Simulation summary

HSE06 (partly with r2SCAN force constants) + T-matrix and Boltzmann transport run on 3C-SiC, interstitial iron atom (Fe(i)), 1×10^20 uncharged defects per cm³, each with 2 unpaired electrons (remark: the same calculation in r2SCAN missed its lab check; leaves out scattering by the defect's spin or reorientation; from a small supercell, whose images affect the defect strongly) finished: ⟨τ_ph-def⁻¹⟩ at 2 THz = 0.66 ns⁻¹, ⟨τ_ph-def⁻¹⟩ at 3 THz = 6.0 ns⁻¹, ⟨τ_ph-def⁻¹⟩ at 4 THz = 64 ns⁻¹, ⟨τ_ph-def⁻¹⟩ at 6 THz = 210 ns⁻¹, ⟨τ_ph-def⁻¹⟩ at 8 THz = 120 ns⁻¹, ⟨τ_ph-def⁻¹⟩ at 12 THz = 120 ns⁻¹
PBEsol (partly with r2SCAN force constants) + T-matrix and Boltzmann transport run on C (Fd-3m), bromine on a lattice site (Br(C)), N_defect = 1e20 cm^-3, charge state +1, free-carrier scattering omitted (remark: the same calculation in r2SCAN missed its lab check on dopants that give free carriers; from a small supercell, whose images affect the defect strongly; the force constants are rough) finished: ⟨τ_ph-def⁻¹⟩ at 4 THz = 5.2 ns⁻¹, ⟨τ_ph-def⁻¹⟩ at 6 THz = 160 ns⁻¹, ⟨τ_ph-def⁻¹⟩ at 8 THz = 420 ns⁻¹, ⟨τ_ph-def⁻¹⟩ at 12 THz = 120 ns⁻¹, ⟨τ_ph-def⁻¹⟩ at 16 THz = 140 ns⁻¹, ⟨τ_ph-def⁻¹⟩ at 24 THz = 130 ns⁻¹
PBEsol (partly with r2SCAN force constants) + T-matrix and Boltzmann transport run on monoclinic Ga2O3, yttrium-on-gallium substitution (Y(Ga)), neutral defects on octahedrally coordinated Ga sites at 1×10²⁰ cm⁻³ (remark: the same calculation in r2SCAN missed its lab check; the longest shear waves are probably too slow) finished: ⟨τ_ph-def⁻¹⟩ at 1 THz = 0.45 ns⁻¹